Computed values

Formula; Space group; Method; Remark; Result
monoclinic MoBr4; C2/m, no. 12; RPBE//rev-vdW-DF2; "not checked against measurements; open d shells are described poorly without a U"; "harmonic ΔG of formation from Mo(s) + Br2(g) at 200 °C and 1 bar Br2 -0.130 eV per atom; harmonic ΔG of formation from Mo(s) + Br2(g) at 300 °C and 1 bar Br2 -0.066 eV per atom; harmonic ΔG of formation from Mo(s) + Br2(g) at 400 °C and 1 bar Br2 -0.003 eV per atom"
orthorhombic Nb5B6; Cmmm, no. 65; rev-vdW-DF2; not checked against measurements; "harmonic ΔG of formation at 200 °C -0.783 eV per atom; harmonic ΔG of formation at 300 °C -0.779 eV per atom; harmonic ΔG of formation at 400 °C -0.775 eV per atom"
ZrI2; Pmn21; optB88-vdW//rev-vdW-DF2; not checked against measurements; "harmonic ΔG of formation from Zr(s) + I2(g) at 200 °C and 1 bar I2 -0.939 eV per atom; harmonic ΔG of formation from Zr(s) + I2(g) at 300 °C and 1 bar I2 -0.881 eV per atom; harmonic ΔG of formation from Zr(s) + I2(g) at 400 °C and 1 bar I2 -0.823 eV per atom"
triclinic WO3; P-1, no. 2; RPBE//rev-vdW-DF2; "not checked against measurements; has imaginary modes"; "harmonic ΔG of formation from W(s) + O2(g) at 200 °C and 1 bar O2 -1.671 eV per atom; harmonic ΔG of formation from W(s) + O2(g) at 300 °C and 1 bar O2 -1.605 eV per atom; harmonic ΔG of formation from W(s) + O2(g) at 400 °C and 1 bar O2 -1.540 eV per atom"